Computed values

Compound & Space group & Functional & Average volume per atom [Å³ per atom] \\
\hline
CuAg & P4/nmm, No. 129 & r2SCAN meta-GGA & 14.4 \\